Computed values

In3GaAs3P (No. 25) / DFT-r2SCAN / Γ-point frequency of the computational cell's topmost phonon branch: 319.9 1/cm / E_mix (ref. In3GaP4 and In3GaAs4, both Pmm2): 7.435 meV atom⁻¹
Ag2Ga2SSe3 (No. 5) / DFT-PBEsol / Γ-point frequency of the computational cell's topmost phonon branch: 330.6 1/cm